Computed values

(100) MgTe surface (space group P42/mnm), film 11.6 angstroms in thickness / HSE06 / ionization potential: 6.7 eV
BaSr4Ca (space group P4/mmm) / PET-MAD-S 1.6 (machine-learned potential) / average volume per atom: 55 Å³ per atom